First-principles data

amorphous indium-gallium oxide (1:5 In:Ga), O atom (bonded to 3 Ga at 1.85 to 1.93 Å) (the lower in coupling of 2 such), defect-free, melt-quenched sample 8 | r2SCAN with semicore states (remark: such values missed their lab check; a learned potential made the glass) | ¹⁷O QCC (C_Q): 5.29 MHz